crystal & space group & functional & G-modulus [GPa] & Young modulus [GPa] \\
\hline
calcium gallium germanide (CaGaGe) & P6$_{3}$/mmc, hexagonal & DFT-r2SCAN & 38.9 & 94 \\
Hg3ZnTe4 & I-42m & r2SCAN+rVV10 & 16 & 42 \\